Calculated properties

| formula | space group | system | functional | remark | result |
|---|---|---|---|---|---|
| Cu/Pt(100) (single adatom) | - | - | PBEsol | the same calculation in r2SCAN+rVV10 missed its lab check on metal adatoms | energy change on adsorbing an isolated atom on the surface (negative if bound) -4.302 eV |
| Si-doped tetragonal Hf0.75Zr0.25O2 (P42/nmc) with 3.12% of the cation sites substituted | - | zero pressure, one Hf23Zr8SiO64 SQS | r2SCAN | not checked against measurements; the tetragonal cell is distorted, and is tetragonal only on average | mean electronic dielectric constant 4.73 |
| reaction Ta(NH3)Cp2* → Ta(NH3)(Cp)* + (Cp)* on N-terminated ε-TaN(10-11) | - | - | harmonic transition-state theory on r2SCAN+rVV10//rev-vdW-DF2 | the same calculation in rev-vdW-DF2 missed its lab check on barriers; a much lower path may exist; an earlier saddle may be higher; only an estimate, as no saddle converged | log10 of the forward rate constant in s⁻¹ at 200 °C -1.2; log10 of the forward rate constant in s⁻¹ at 300 °C 1.6; log10 of the forward rate constant in s⁻¹ at 400 °C 3.5; log10 of the site-normalized backward rate constant in s⁻¹ at unit coverages, 300 °C -5.8 |
| short-circuited capacitor of tetragonal P4mm PbZr0.5Ti0.5O3(001) with Ir-terminated IrAl(001) electrodes | - | 16 cation planes thick, ending in (Zr,Ti)O2 below and PbO above, ordered alloy, CsCl-type IrAl strained to fit the film, abrupt single-domain model | PBEsol on r2SCAN+rVV10 geometries | not checked against measurements; the electrode is strained by up to 5.7%; sensitive to the k-mesh; carriers spilled into the film in r2SCAN+rVV10, so barriers and fields reflect a pinned band edge, not the interface | difference in average electron barrier height of the two interfaces (polarization up minus down) 0.55 eV |
| planar-constrained hexagonal h-AlN with 8.33% of the cations replaced by Ga and 8.33% by Gd | - | zero pressure, one Al40Ga4Gd4N48 SQS | r2SCAN+rVV10 | - | effective coordination number (ECN) of N 4.3; average bond distance of N to its bonded neighbors 1.965 Å |
| surface reaction SiH3N(CH3)2_ad → SiH2N(CH3)2_ad + H_ad on Si-terminated TaSi2(10-12) in the presence of 6.5 coadsorbed I per nm² | - | cell cross-section 1.53 nm^2 | optB88-vdW//rev-vdW-DF2 | the same calculation in rev-vdW-DF2 missed its lab check on clean surfaces' barriers; the surface itself rearranges; the search may have missed a lower arrangement of the layer; it binds differently on the clean surface | TS energy shift, covered minus clean surface, gas-referenced 2.86 eV |
| bond-breaking attack by aqueous F⁻ on the Si–O bond of the Ga-silicate model cluster Si(OH)3–OGa(OH)2(H2O) | - | 3 additional explicit H₂O, etchant at 1 mol L⁻¹, associative reaction path | r2SCAN-D4/SMD//B3LYP-D4 | this method missed its lab check; a lower path may exist; the metal has fewer neighbors than in many solids, so may react far more easily than its film; the metal may hold too few waters; forms with a further bridge, which can be much lower, were left out | base-10 logarithm of the per-bond Eyring rate in s⁻¹ at 25 °C and an etchant concentration of 1 mol L⁻¹ 1.1 |
| bare Ag(111) substrate | - | ordered monolayer of the carboxylic acid C13H23F3O2 (R-COOH → RCOO* + ½ H2, R = 12,12,12-trifluorododecyl), 3.47 molecules/nm², 1 per cell | optB88-vdW on rev-vdW-DF2 geometries | not checked against measurements | SAM formation energy per molecule vs the unfunctionalized surface and gas-phase precursor (negative if exothermic) -1.74 eV |
| gas-phase silylation Sc(Me-amd)Cp2 + SiH4 → Sc(SiH3)Cp2 + HMe-amd | - | HMe-amd: N,N'-dimethylacetamidine, Me-amd: N,N'-dimethylacetamidinate | ωB97M-V//ωB97X-D3(BJ) | not checked against measurements | ΔH_r(T = 298 K) 180.5 kJ mol⁻¹; reaction Gibbs free energy (T = 100 °C, p = 1 bar) 162.3 kJ mol⁻¹; reaction Gibbs free energy (T = 200 °C, p = 1 bar) 156.7 kJ mol⁻¹; reaction Gibbs free energy (T = 300 °C, p = 1 bar) 151.1 kJ mol⁻¹; reaction Gibbs free energy (T = 400 °C, p = 1 bar) 145.3 kJ mol⁻¹ |
| V2N | P-31m | migration of the Mo interstitial | RPBE on r2SCAN geometries | not checked against measurements | migration energy in the (001) plane 1.19 eV; barrier to long-range 3D migration 1.54 eV; solution energy at the highest saddle point, relative to bulk Mo 7.30 eV |
| surface step MoO2Br2* + Zn* → MoO2Br* + ZnBr* on an Mo(110) slab carrying 14.3 preadsorbed Zn atoms per nm² | - | cell cross-section 1.12 nm^2 | harmonic transition-state theory on r2SCAN+rVV10//rev-vdW-DF2 | the same calculation in rev-vdW-DF2 missed its lab check on clean surfaces' barriers; may be too fast, as any rise to the separated fragments isn't counted | 200 °C forward rate constant per site at unit coverages, log10(k/s⁻¹) 13.0; 300 °C forward rate constant per site at unit coverages, log10(k/s⁻¹) 13.1; 400 °C forward rate constant per site at unit coverages, log10(k/s⁻¹) 13.1 |
| La2Si2O7 (amorphous) | - | reaction Si-O + HF → Si-F + H-O of one molecule with one Si-O bond, transition state for attack on a representative 1.66 Å Si–O bond, attacked Si coordinated by 4 O, leaving O by 2 Si at 118° to that bond | r2SCAN+rVV10 | a learned potential made the glass; other bonds change too; the highest of 2 saddles; the attacked bond doesn't fully break | distance between the attacked Si and the leaving O 1.75 Å; Si(attacked)–F(molecule) distance 2.30 Å; distance d(F–H) between the molecule's F and the H being transferred 2.15 Å; distance between the leaving-group oxygen and the transferring hydrogen 1.01 Å |
| layered hexagonal (held flat) ZnO with Li on 16.7% of the cation sites and Ga on 16.7% of the cation sites | - | stress-free, one quasi-random Zn32Li8Ga8O48 cell | LDA | the same calculation in HSE06 missed its lab check | theoretical energy band gap (counting any defect levels) 0.63 eV |
| Si(100)-(2×1) slab with one OH at the same end of every dimer in a row and one H at the opposite end | - | surface O atom (bonded to Si, and to Sn of the adsorbate; level with the adsorbate-free surface's top heavy atom) beside the adsorbed product of the step O-H* + Sn(NMe2)4 → O-Sn(NMe2)3* + HNMe2, surface concentration Γ = 0.85 nm⁻² | r2SCAN+rVV10 | the surface is metastable, as it has a lower form; the product may have lower forms | interatomic distance between bonded O and Si atoms 1.64 Å; substrate–adsorbate bond distance d(O–Sn) 1.96 Å |
| germanium Ge-Ge bond oxidation (aqueous, oxidizer H2SO5, cluster model GeH(OH)2-GeH3) | - | +3 explicit H2O, [preassociated etchant] = 1 M, stepwise oxidation | ωB97M-V/SMD//B3LYP-D4 | this method missed its lab check; probably too high, as this functional overestimates saddles with a long O-O bond | electronic energy of the third transition state relative to the separated reactants (2 Ge-O bonds form, Ge-Ge breaks and O-O breaks) 37.4 kJ/mol |
| RhAl | Pm-3m | Ir-on-Al substitution, rich limits from the elemental reference phases or the onset of spontaneous vacancy formation, neglecting secondary compound phases | r2SCAN | not checked against measurements | Ir impurity formation energy in the Rh-rich limit, referenced to bulk Ir 1.29 eV; Ir impurity formation energy in the Al-rich limit, referenced to bulk Ir 3.08 eV |
| α-cristobalite SiO2(101) with 4.9 single silanols per nm² | - | band of the antisymmetric Hf-Cl stretch of Cl bonded to Hf (one mode per cell) at the reacting site after the step Zn-O-H* + HfCl4 → Zn-O-HfCl3* + HCl (earlier: ZnMe2 binds at O-H and loses Me as CH4, then H2O replaces the grafted group's Me with OH, releasing CH4), 1.6 nm² cell | r2SCAN+rVV10 | the product may have lower forms | average interatomic distance in the bonds that stretch 2.328 Å; Cartesian spring constant between the bonded atoms along the internuclear axis 15.3 eV/Å² |
| wurtzite ZnO | P63mc | Rh on Zn's site, charge +2, spin 1/2, about Cs symmetry, nucleus: Zn with 4 O at 1.94 to 2.00 Å, 3.4 Å from the atom with the most spin, mean of 2 alike | DD-PBE0 on HSE06 geometries | - | quadrupole coupling constant of ⁶⁷Zn 18.0 MHz; integrated spin magnetization in the atom's Voronoi volume 0.010 electrons |
| [Zn(C3H4N2)2(H2O)4]²⁺ = [Zn(C3H4N2)2(OH)(H2O)2]⁺ + H2O + H⁺ (aqueous) | - | ligand, in any protonation state: pyrazole | r2SCAN-D4/SMD//B3LYP-D4 with no outer waters and a literature proton hydration energy | the same calculation in ωB97M-V/SMD missed its lab check; the method's mean absolute error on like measurements is 4.0 log units | ionisation constant pKa at 25 °C 8.1 |
| amorphous In-Ga-Zn oxide (In:Ga:Zn = 2:1:2) | - | O atom (bonded to 1 In, 2 Ga and 1 Zn at 1.92 to 2.35 Å), defect-free, quenched sample 5 | r2SCAN | such values missed their lab check; a learned potential made the glass | ¹⁷O NMR quadrupolar coupling parameter C_Q 2.42 MHz; η (EFG) 0.45 |
| bare NiAl(110) | - | ordered monolayer of the thiol C4H10S (R-SH → RS* + ½ H2, R = butyl), 4.33 molecules per nm², 1 per cell | rev-vdW-DF2 | this kind of calculation missed its lab check | film thickness from the topmost atom of the uncoated substrate to the topmost atom of the monolayer, ignoring hydrogen 5.4 Å |
| amorphous Si3N4 with one added Mn atom | - | charge state +2, E_F at midgap, averaged over the lowest-energy site of each cell | r2SCAN | not checked against measurements; a learned potential made the glass; the guest binds to a flaw of the glass in some cells; the glass settled further in some cells | incorporation energy with respect to bulk Mn 0.73 eV; solution energy relative to an isolated Mn atom -2.50 eV |
| MgAl2O4 (amorphous) | - | one Kr atom, lowest-energy solute site in one amorphous cell, centred 2.56 Å from the nearest atom of the solute-free host, minimum solute–host separation r(Kr–O) = 2.85 Å | r2SCAN+rVV10 | not checked against measurements; a learned potential made the glass | ΔE_sol (free gas → dissolved state, negative if exothermic) 0.98 eV; E_sol(with ZPE) − E_sol(without ZPE) 0.02 eV |
| polar orthorhombic (Pca21) Hf0.5Zr0.5O2 with Sr on 3.12% of the cation sites and Ta on 6.25% of the cation sites | - | stress-free, one quasi-random Zr15Hf14Ta2SrO64 cell, uniform polarization reversal with oxygen crossing the cation planes, through Pbcm | r2SCAN+rVV10 | this method missed its lab check; real films switch at far lower fields | homogeneous-switching coercive field from the path's steepest slope, forward 15.9 MV/cm; intrinsic coercive field from the maximum slope of the switching path, backward 16.5 MV/cm |